First-principles data

According to r2SCAN, Cr3PtCuTe4 in P3m1 has a crystallographic density Dx of 7.01 g/cm³, a cohesion energy of 3.42 eV per atom and a Fermi-level density of states of 0.212 per eV per atom.